First-principles data

optB88-vdW//rev-vdW-DF2 predicts that the reaction Mo((CH3)3CN)2(N(CH3)2)2* → Mo((CH3)3CN)2(CH3NCH2)(N(CH3)2)* + H* on Si-terminated tetragonal MoSi2(112) precovered with 19.4 Mo per nm² (1.65 nm² cell) (remark: the same calculation in rev-vdW-DF2 missed its lab check on clean surfaces' barriers; only an estimate, as no saddle converged) has an energy of the activated complex relative to the reactant in the gas phase of -5.69 eV. transition-state theory with Eckart tunneling on ωB97M-V//ωB97X-D3(BJ) gives the gas-phase silylation Cu(dmap)2 + SiH2Cl2 → Cu(SiHCl2)(dmap) + Hdmap (Hdmap: 1-dimethylamino-2-propanol, dmap: 1-dimethylamino-2-propoxide) (remark: not checked against measurements) a log10 of the bimolecular rate constant in cm³/(molecule·s) at 100 °C (high-pressure limit) of -23.0, a log10 of the bimolecular rate constant in cm³/(molecule·s) at 200 °C (high-pressure limit) of -21.6, a log10 of the bimolecular rate constant in cm³/(molecule·s) at 300 °C (high-pressure limit) of -20.6 and a log10 of the bimolecular rate constant in cm³/(molecule·s) at 400 °C (high-pressure limit) of -19.9. r²SCAN+rVV10 predicts that an O atom (bonded to N and Si of the surface) of adsorbed atomic O on β-Si₃N₄(0001) surface with 6.0 F and 6.0 NH per nm² (θ = 0.67 nm⁻²) (remark: a bond of the surface opens) has an adsorbate–surface O–N bond length of 1.44 angstrom, an adsorbate–surface O–Si bond length of 1.64 angstrom and a perpendicular height above the outermost heavy atom of the adsorbate-free substrate of -0.5 angstrom. HSE06 on r²SCAN geometries predicts that a Ga atom (bonded to 4 O; 3.93 Å from the defect) at interstitial H (charge +1; as a hydroxyl; nearest metals Ga at 2.3 Å, Zn at 2.5 Å, Ga at 2.7 Å, In at 2.7 Å and Ga at 3.0 Å) in amorphous indium gallium zinc oxide with an atomic ratio of In:Ga:Zn = 3:2:1 (remark: such values missed their lab check; a learned potential made the glass) has a ⁷¹Ga quadrupole coupling constant (C_Q) of -18.7 MHz. r²SCAN+rVV10//rev-vdW-DF2 gives the SiH₃N(CH₃)₂ adsorbate on the silicon-terminated (111) face of C54-structured TiSi₂ already covered by 8.8 additional silicon atoms per square nanometer (slab cell with a surface area of 1.36 nm²) (remark: the same calculation in rev-vdW-DF2 missed its lab check on clean surfaces; an adsorbed state may be short-lived; it binds differently on the clean surface) an E_ads − E_ads(clean surface), positive if weaker of 0.12 eV. harmonic transition-state theory on r²SCAN+rVV10//rev-vdW-DF2 gives the reaction Hf(CH3O)(MeCp)2(CH3)(NH2)* → Hf(CH3O)(MeCp)2(NH2)* + CH3* on Hf/N-terminated HfN(100) (remark: the same calculation in rev-vdW-DF2 missed its lab check on barriers; only an estimate, as no saddle converged) a base-10 logarithm of the forward reaction rate constant in s⁻¹ at 200 °C of 2.7, a base-10 logarithm of the forward reaction rate constant in s⁻¹ at 300 °C of 4.5, a base-10 logarithm of the forward reaction rate constant in s⁻¹ at 400 °C of 5.8 and a base-10 logarithm of the per-site reverse rate constant in s⁻¹ at 300 °C and unit coverages of -7.0. ωB97M-V/C-PCM//B3LYP-D4 predicts that the aqueous cleavage of the Sc-O bond of Sc(OH)2(H2O)-OSi(OH)3 (a cluster model of a silicate of Sc) by HCl (3 further explicit waters, etchant at 1 mol/L, its parts already together, a path on which the metal first binds the new group) (remark: this method missed its lab check; includes the metal's uptake of water; the metal may hold too few waters; forms with a further bridge, which can be much lower, were left out) has a G(reactant complex) − G(separated reactants) at 25 °C of -118.7 kJ/mol, a Gibbs energy of activation Δ‡G for TS1 measured from the isolated reactants (formation of the Sc-Cl bond, 25 °C) of -85.4 kJ/mol, a relative Gibbs energy of intermediate 1 (bond intact, new group other than H2O on the metal center, 25 °C, separated reactants = 0) of -117.4 kJ/mol, a Gibbs free energy change from the isolated reactants to the second transition state (involving 2 H transfers) at 25 °C of -78.6 kJ/mol, a Gibbs free energy change at 25 °C from the separated reactants to the second intermediate, with the bond intact and a new non-water ligand on the metal center of -87.6 kJ/mol and a G(TS3, Sc-O breaking) − ΣG(isolated reactants) at 25 °C of -57.1 kJ/mol. ωB97M-V/SMD//B3LYP-D4 predicts that the aqueous cleavage of the Ga-N bond of GaCl2(H2O)-NHGa(OH)2(H2O) (a cluster model of GaN) by HF (3 further explicit waters, etchant at 1 mol/L, a path on which the metal first binds the new group) (remark: this method missed its lab check; the change with temperature is unreliable; the metal has fewer neighbors than in many solids, so may react far more easily than its film; the metal may hold too few waters; ωB97M-V's barriers on metals are below measured ones; forms with a further bridge, which can be much lower, were left out) has an overall free-energy barrier ΔG‡ (80 °C, largest climb from the reactants or any earlier minimum) of 57.8 kJ/mol and a log₁₀(k_TST/s⁻¹) per bond (80 °C, [etchant] = 1 M) of 4.3. r²SCAN ΔSCF gives an O atom (of a hydroxyl; neighbours In at 2.17 Å (which has 6 O), In at 2.23 Å (5 O); H at 0.986 Å; 0.99 Å from the defect) at interstitial H (charge -1; as a hydroxyl; nearest metals In at 2.7 Å, In at 2.7 Å, In at 2.7 Å, In at 2.8 Å and Ga at 3.1 Å) in amorphous indium gallium zinc oxide with an atomic ratio of In:Ga:Zn = 3:1:1 (remark: a learned potential made the glass; metals trap two of the electrons, and in HSE06 such forms are almost never as stable as charge +1; includes a lasting rearrangement of the glass; without the cell's charged background, about 0.2 eV higher per unit of positive charge) a ΔBE(O 1s) relative to the O mean in the defect-free film of 0.78 eV. r²SCAN-D4/SMD//B3LYP-D4 predicts that aqueous scission of the Si-Si bond in SiH-Si by HF₂⁻ together with NH₄⁺ at the corner of a 10-atom silicon cage terminated with H, a cluster model of Si (111) (3 additional explicit water molecules, 1 M preassociated etchant, associative pathway) (remark: this method missed its lab check; no saddle was found, so a constrained structure stands in for it) has a relative Gibbs energy of TS2 (Si-Si cleavage, 25 °C, separated reactants = 0) of 122.1 kJ/mol. r²SCAN molecular dynamics gives the recoil ejection of Si(OH)2 from the surface of rearranged form of amorphous SiO2 with OH, then modified (added HF: 0.7 per nm²) (kick along the outward normal to the group Si(OH)2 as a whole, which has 2 Si-O bonds to the surface and whose Si lies 2.52 Å below the highest atom, 1.45 nm² cell at 0 K) (remark: not checked against measurements; a learned potential made the glass) an outward translational energy of desorbed SiO(OH)₂ (estimated, 16.64 eV recoil) of 0.96 eV and an outward translational energy of desorbed SiO(OH)₂ (estimated, 19.71 eV recoil) of 5.08 eV. DFT-r2SCAN gives Y_Al-Oᵢ in α-Al₂O₃ (in the q = 0 charge state) a Q_Al (Bader, single atom at r = 2.4 Å from the defect centre) of 2.51 e, a Q_O (Bader, single atom at r = 2.6 Å from the defect centre) of -1.67 e, a Q_Al (Bader, single atom at r = 2.8 Å from the defect centre) of 2.51 e, a Q_O (Bader, single atom at r = 2.9 Å from the defect centre) of -1.63 e, a mean Bader charge per atom for 2 O atoms lying 3.2 Å from the defect center of -1.62 e and a Q_O (Bader, single atom at r = 3.3 Å from the defect centre) of -1.67 e. DFT-r2SCAN predicts that Ca_Hf-Ti_Hf in m-HfO₂ (in the q = -2 charge state) has a Q_Hf (Bader, single atom at r = 3.1 Å from the defect centre) of 2.64 e, a Q_O (Bader, single atom at r = 3.1 Å from the defect centre) of -1.29 e, a mean Bader charge per atom for 2 O atoms lying 3.2 Å from the defect center of -1.33 e, a Q_O (Bader, single atom at r = 3.6 Å from the defect centre) of -1.34 e, a Q_O (Bader, single atom at r = 3.9 Å from the defect centre) of -1.35 e and a Q_O (Bader, single atom at r = 4.1 Å from the defect centre) of -1.34 e. DFT-r2SCAN gives a Ga vacancy near the interface of pseudomorphic Al0.25Ga0.75N on GaN(0001) (6.1 Å into the Al0.25Ga0.75N from interface 2, the N face, (000-1), of GaN against Al0.25Ga0.75N, at a site bonded to 4 N, Fermi level at the VBM of GaN, against α-Ga) (remark: one site in one model; not checked against measurements) an E_f (q = 0) of 7.44 eV, an E_f (q = -1) of 8.30 eV, an E_f (q = -2) of 9.51 eV and an E_f (q = -3) of 11.12 eV. PBEsol with a finer k-mesh on r²SCAN+rVV10 geometries predicts that a LaNiO₃/t-PbZr₀.₅Ti₀.₅O₃ (P4mm)/LaNiO₃ (001) junction with LaO-terminated electrodes at zero bias (short circuit) (thickness 17 cation planes, (Zr,Ti)O₂ terminal planes, ordered Zr/Ti alloy, electrode cubic perovskite LaNiO₃ matched to the film lattice, ideal abrupt monodomain model) (remark: the same calculation in r2SCAN+rVV10 missed its lab check; the electrode is strained by up to 5.1%; sensitive to spin; carriers spilled into the film in r2SCAN+rVV10, so barriers and fields reflect a pinned band edge, not the interface; includes any change in the interface's bonding) has an electron barrier change ΔΦn upon polarization switching (away from the electrode minus toward it) of 1.64 eV. rev-vdW-DF2//r²SCAN+rVV10 predicts that the reaction N2H4(g) → NH2* + NH2* (dissociative adsorption; NH2 goes to the N atom and NH2 to the In atom) at two bonded surface atoms (bare In and bare N) on clean InN (112̄0) (in-plane supercell area 1.40 nm²) (remark: r2SCAN+rVV10 missed its lab check on barriers; a higher saddle may lie on the way) has a forward reaction barrier from the adsorbed state of 3.02 eV, a saddle-point energy relative to the separated reactants of 1.17 eV and a reverse reaction barrier of 2.67 eV. rev-vdW-DF2 predicts that the band of the Sn-H stretch of SnH bonded to three Si (one mode per cell) at the reacting site before the step H* + H* → H2(g) (at the two atoms of one dimer (Si-H and Sn-H)) on otherwise unpassivated Si(001)-2×1 surface (2.4 nm² per periodic cell) has an average length of the stretching bonds of 1.730 angstrom. HSE06-D3//r²SCAN+rVV10 predicts that SiMe4 adsorbed on fluorinated rutile TiO2(110), with 5.2 terminal F and 5.2 bridging F per nm² (not dissociated, surface concentration 0.87E14 cm-2) (remark: not checked against measurements; depends on the slab's thickness; the surface is metastable, as it has a lower form) has an adsorption energy E_ads (negative = exothermic) of -0.46 eV. r²SCAN ΔSCF on r²SCAN+rVV10 geometries predicts that a Mg atom (in C5H5Mg; bonded to 5 C, and to 2 O of the surface) of the adsorbed product of the step O-H* + MgCp2 → O-Mg(C5H5)* + CpH on (OH + H)/Ge(100)-(2×1) (one pair per dimer, all OH on one side of the row) (θ = 0.78 nm⁻²) (remark: its lab check passed, but had no case like this; its calibration, in a metal, may not carry over; the product may have lower forms) has a Mg 2p3/2 core ionization energy (relative to the vacuum level of the surface with no adsorbate, calibrated using one experimental peak) of 55.09 eV. DFT-r2SCAN gives an O atom (bonded to 3 Ga; 3.04 Å from the defect) at an O vacancy (charge 0; the missing O was bonded to 2 Ga and 1 Zn; nearest metals Ga at 1.5 Å, Ga at 1.5 Å, Zn at 2.0 Å, Ga at 2.9 Å and Zn at 3.5 Å) in amorphous indium gallium zinc oxide with an atomic ratio of In:Ga:Zn = 1:3:2 (remark: such values missed their lab check; a learned potential made the glass) a NQCC C_Q for ¹⁷O of 5.89 MHz and an asymmetry parameter of the nuclear quadrupole interaction of 0.40. ωB97M-V/SMD//B3LYP-D4 gives the acetic acid attack in water that cleaves the Sn–O bond of a Sn(OH)₃-OSn(OH)₃ cluster used to model SnO₂ (3 additional explicit H₂O, etchant at 1 mol L⁻¹, path starting with binding of the new group at the metal center) (remark: this method missed its lab check; includes the metal's uptake of water; the metal may hold too few waters; forms with a further bridge, which can be much lower, were left out) a G(reactant complex) − G(separated reactants) at 25 °C of -81.5 kJ/mol, a Gibbs energy of activation Δ‡G for TS1 measured from the isolated reactants (formation of the Sn-O bond, 25 °C) of -65.7 kJ/mol, a Gibbs free energy of the intermediate (bond intact, new non-water ligand on the metal) relative to the separated reactants at 25 °C of -108.5 kJ/mol, a Gibbs free energy ΔG at 25 °C of the second transition state, in which the Sn–O bond breaks and H is transferred, referenced to infinitely separated reactants of -62.8 kJ/mol and a Gibbs free energy change from the separated reactants to the product complex at 25 °C of -93.2 kJ/mol. r²SCAN ΔSCF predicts that the nearest metal to an H on metal at an O vacancy holding one H (charge +1) in amorphous In-Ga mixed oxide with a molar In-to-Ga ratio of 2:1 (remark: not checked against measurements; a learned potential made the glass; without the cell's charged background, about 0.2 eV higher per unit of positive charge; some sites include a lasting rearrangement of the glass) has a site-averaged In 3d CLS (10 In sites, site BE minus mean In BE in the defect-free film) of 0.19 eV, a minimum In 3d core-level binding-energy shift over 10 In sites (relative to the In mean in the defect-free film) of -0.30 eV, an In 3d core-level shift (CLS) from the mean In 3d BE of the defect-free film, maximum across the 10 sites that are In of 0.52 eV, a ΔEB(In 3d) averaged over the 3 sites with a first coordination shell of 4 O and 1 H, measured from the mean In value in the film without defects of 0.18 eV and a ΔEB(In 3d) averaged over the 5 sites with a first coordination shell of 5 O and 1 H, measured from the mean In value in the film without defects of 0.26 eV. HSE06 ΔSCF on r²SCAN geometries gives a Ga atom (with a share of the trapped electrons; neighbours O at 1.89, 1.93 and 1.98 Å; nearest metal In at 2.60 Å; 2.78 Å from the defect) at interstitial H (charge -1; as a hydroxyl; nearest metals Zn at 2.3 Å, Zn at 2.4 Å, Zn at 2.6 Å, Ga at 2.8 Å and Ga at 3.5 Å) in amorphous indium gallium zinc oxide with an atomic ratio of In:Ga:Zn = 1:2:1 (remark: not checked against measurements; a learned potential made the glass; metals trap two of the electrons, and in HSE06 such forms are almost never as stable as charge +1; includes a lasting rearrangement of the glass; without the cell's charged background, about 0.2 eV higher per unit of positive charge) a ΔBE(Ga 2p) relative to the Ga mean in the defect-free film of -0.09 eV. DFT-r2SCAN predicts that an O atom (bonded to 2 In, 1 Ga and 1 Zn; 2.49 Å from the defect) at an O vacancy with one H 3.5 Å away (charge -1; as H on metal; the missing O was bonded to 1 In, 1 Ga and 1 Zn; the metals nearest to the vacant site are Zn at 1.7 Å, In at 1.9 Å, In at 2.4 Å, Zn at 3.3 Å and In at 3.4 Å) in amorphous indium gallium zinc oxide with an atomic ratio of In:Ga:Zn = 2:1:2 (remark: not checked against measurements; a learned potential made the glass; it may ionize in a larger cell; metals trap two of the electrons, and in HSE06 such forms are almost never as stable as charge +1; without the cell's charged background, about 0.2 eV higher per unit of positive charge; with the core hole its sign may differ) has an initial-state oxygen 1s core-electron binding energy minus its mean value in the film without defects of 0.80 eV and an initial-state ΔBE(O 1s) vs. the same atom without the defect of 0.12 eV. rev-vdW-DF2//r²SCAN+rVV10 gives the reaction Br* + H* → HBr(g) (recombinative desorption) at the two atoms of one dimer (Si-Br and Si-H) on otherwise H-passivated 3C-SiC(001)-2×1 (in-plane supercell area 1.52 nm²) (remark: r2SCAN+rVV10 missed its lab check on barriers; no saddle was found) a forward activation energy of 3.62 eV. DFT-r2SCAN gives an O atom (neighbours Ga at 1.89 Å (which has 4 O), Zn at 1.97 Å (3 O), Zn at 2.06 Å (4 O), Zn at 2.28 Å (5 O); 2.22 Å from the defect) at an O vacancy (charge +2; the missing O was bonded to 4 Zn; nearest metals Zn at 2.1 Å, Zn at 2.4 Å, Zn at 2.6 Å, Zn at 3.0 Å and Ga at 3.2 Å) in amorphous Ga-Zn mixed oxide with a molar Ga-to-Zn ratio of 1:5 (remark: not checked against measurements; a learned potential made the glass; includes a lasting rearrangement of the glass; without the cell's charged background, about 0.2 eV higher per unit of positive charge; with the core hole its sign may differ) an initial-state oxygen 1s core-electron binding energy minus its mean value in the film without defects of 0.97 eV and an initial-state ΔBE(O 1s) vs. the same atom without the defect of 0.83 eV. DFT (LDA) predicts that zinc blende GaN with Sb on 16.7% of the cation sites (stress-free, one quasi-random Ga40Sb8N48 cell) (remark: not checked against measurements; sensitive to the k-mesh or electronic state) has an E − Ewz of 0.7 meV per formula unit. rev-vdW-DF2 predicts that a PtSe₂-supported SnSSe layer (Se-Sn-S bottom to top) under the AbC AbC → AbC BcA sliding transition (sites labeled bottom to top, uppercase for anions and lowercase for cations, strained to the same lattice parameter) (remark: not checked against measurements; sensitive to the choice of valence shells) has an interlayer binding energy (in AbC BcA stacking) of 20.43 meV/Å², an interlayer sliding barrier out of the AbC BcA stacking of 25.76 meV per unit cell, a sliding barrier per area (out of AbC BcA stacking) of 2.134 meV/Å², a sliding activation energy out of AbC AbC stacking of 22.48 meV per unit cell and a peak interlayer shear stress (out of AbC BcA stacking) of 479 MPa. rev-vdW-DF2 gives TaBr₅* on Si-terminated TaSi₂(101̄2) precovered by N(CH₃)₂* at 3.9 nm⁻² (slab cell with a surface area of 1.53 nm²) (remark: it may split as it lands) a r_max(Ta–Br), adsorbate-internal bonds of 2.53 angstrom. harmonic transition-state theory on optB88-vdW//rev-vdW-DF2 gives the reaction CHCHCHCHCCH* + O* → CHCCHCHCCH* + OH* on the W(110) surface (remark: the same calculation in rev-vdW-DF2 missed its lab check on barriers) a 200 °C forward rate constant per site at unit coverages, log10(k/s⁻¹) of -3.8, a 300 °C forward rate constant per site at unit coverages, log10(k/s⁻¹) of -0.7, a 400 °C forward rate constant per site at unit coverages, log10(k/s⁻¹) of 1.4 and a base-10 logarithm of the per-site reverse rate constant in s⁻¹ at 300 °C and unit coverages of 0.3. LAK on r²SCAN geometries gives an In atom (bonded to 6 O; 2.78 Å from the defect) at interstitial H (charge +1; as a hydroxyl; nearest metals Zn at 2.4 Å, In at 2.6 Å, In at 2.7 Å, In at 2.8 Å and Zn at 2.8 Å) in amorphous In-Zn mixed oxide with a molar In-to-Zn ratio of 5:1 (remark: such values missed their lab check, which had only other elements; a learned potential made the glass) a ¹¹⁵In NQCC (C_Q) of -251 MHz. LAK ΔSCF on r²SCAN geometries gives an In atom (with a share of the trapped electrons; neighbours O at 2.11, 2.12, 2.13 and 2.18 Å; nearest metal Zn at 2.83 Å; 2.09 Å from the defect) at an O vacancy (charge 0; the missing O was bonded to 3 In and 1 Zn; nearest metals Zn at 1.5 Å, In at 2.1 Å, In at 2.1 Å, In at 2.6 Å and In at 3.5 Å) in amorphous In-Ga-Zn oxide (In:Ga:Zn = 2:1:1) (remark: not checked against measurements; a learned potential made the glass; it may ionize in a larger cell) a ΔBE(In 3d) relative to the In mean in the defect-free film of -0.68 eV.